Calculated properties

Cr(110) on top of As2Te3(001) by r2SCAN+rVV10 => shortest film–substrate distance 2.51 Å, interfacial dipole energy 0.87 eV
O-on-P substitutional defect at the interface of In0.5Al0.5P on (001)-oriented In0.5Ga0.5P, 1.55×10¹⁴ per cm² by hybrid DFT (HSE06) => energy at the P site in bulk In0.5Ga0.5P relative to the main interface site 0.89 eV, energy at the P site in the second atomic layer of In0.5Al0.5P relative to the main interface site 0.00 eV, energy at the P site in bulk In0.5Al0.5P relative to the main interface site 0.01 eV
Zr(0001) on top of LaPt2(111) by r2SCAN+rVV10 => work of separation 3.24 J m⁻², shortest film–substrate distance 2.77 Å, contact potential difference Φ(Zr) − Φ(LaPt2) 0.50 eV
CaPtF6(01-12) on top of AgAlTe2(101) by r2SCAN+rVV10 => work of separation 0.83 J m⁻², shortest film–substrate distance 1.70 Å, interfacial dipole energy 0.56 eV
MnSb(10-11) on top of Ru(10-10) by r2SCAN+rVV10 => work of separation 3.34 J m⁻², shortest film–substrate distance 2.34 Å, contact potential difference Φ(MnSb) − Φ(Ru) -1.30 eV
Pm-3m MgAu(110) on Imma Zn2SnO4(001) [spinel (100)] by r2SCAN+rVV10 => shortest film–substrate distance 1.95 Å, interfacial dipole energy 0.22 eV
Ti2Se(100) on top of KI(100) by r2SCAN+rVV10 (remark: this method failed a lab check: work of separation) => work of separation 0.52 J m⁻²
BeSe(110) on top of tetragonal BaTiO3(100) by r2SCAN+rVV10 => work of separation 0.55 J m⁻², shortest film–substrate distance 1.49 Å, interfacial dipole energy 0.54 eV
InP/In0.625Ga0.375As0.8125P0.1875 interface, strained to AlAs0.5Sb0.5 (001) by HSE06+SOC => electron barrier from InP into In0.625Ga0.375As0.8125P0.1875 -0.298 eV, hole barrier from InP into In0.625Ga0.375As0.8125P0.1875 -0.362 eV, calculated band gap of InP 1.334 eV, calculated band gap of In0.625Ga0.375As0.8125P0.1875 0.674 eV
Rh(001) on TiO2-ended BaTiO3(001) (cubic perovskite structure) by r2SCAN+rVV10 => equilibrium interfacial distance d_0 1.86 Å
CuGaTe2(103) on top of CuInTe2(103), fit 2 by r2SCAN+rVV10 => work of separation 1.25 J m⁻², shortest cross-interface distance d_min 2.58 Å, dipole at the interface -0.12 eV
P-3m1 Hf2N2S(0001) on Fm-3m PbS(100) by r2SCAN+rVV10 with HSE06 band edges => hole barrier from Hf2N2S into PbS -0.62 eV
PtAl2 on a ZnO(000-1) substrate by DFT (r2SCAN) => interfacial energy σ -2.39 J m⁻²
MnPS3(001) on top of hexagonal Si3N4(10-10) by r2SCAN+rVV10 => work of separation 0.54 J m⁻², shortest film–substrate distance 2.41 Å, interfacial dipole energy -1.31 eV
RhSi on a Si(100) substrate, with interfacial Hf by DFT (r2SCAN) => interfacial energy σ 0.97 J m⁻²
RuO2 on an AlGaAs2(001) substrate by DFT (r2SCAN) => interfacial energy σ -4.07 J m⁻²
crystalline Zr3TaN4 deposited on HfO2, interfacial oxygen 7 nm⁻² by DFT (r2SCAN) (remark: a learned potential made the glass; this method failed its lab check) => effective work function 4.188 eV
GaP(100) on top of As2O5(100) by r2SCAN+rVV10 => work of separation 1.64 J m⁻², shortest film–substrate distance 1.88 Å, interfacial dipole energy -0.70 eV
InGaAs2(112) [zincblende (110)]/ZnGeAs2(110) junction, fit 2 by hybrid DFT (HSE06) (remark: not checked against measurements) => hole barrier from InGaAs2 into ZnGeAs2 0.04 eV, electron barrier from ZnGeAs2 into InGaAs2 -0.42 eV
ferroelectric orthorhombic HfO2(100) on top of HfN(100) by r2SCAN+rVV10 (remark: an idealized interface; this method failed its lab check) => inverse interface capacitance 1/C_i (ions relaxed) -0.1 m²/F, interface contribution to EOT (relaxed ions) 0.0 Å
B0.5Si0.5O0.39N0.91/GaN stack by r2SCAN with hybrid band edges (remark: a learned potential made the glass) => valence band offset (VBO, barrier for holes from GaN into B0.5Si0.5O0.39N0.91) -0.214 eV
Cd incorporated on Al or Ga sites at the Al0.5Ga0.5As/GaAs(001) heterojunction interface, 1.56×10¹⁴ per cm² by DFT (r2SCAN) => impurity segregation energy (interface minus bulk GaAs) 0.01 eV, impurity segregation energy (interface minus bulk Al0.5Ga0.5As) -0.03 eV, E(dopant in Al0.5Ga0.5As) − E(dopant in GaAs) 0.04 eV
amorphous SiO2/largely crystalline HfO2 with an oxide layer of 75% Gd and 25% Lu by DFT (r2SCAN) (remark: a learned potential made the glass) => ΔV_T -0.464 V, added thickness 2.630 Å, energy per cation with respect to the bulk crystalline oxide -0.035 eV
Fd-3m MgAl2O4(110) on P42/mnm IrO2(100) by r2SCAN+rVV10 (remark: an idealized interface; this method failed its lab check) => ion-clamped inverse interfacial capacitance C_i⁻¹ 0.4 m²/F, added EOT (electronic response only) 0.1 Å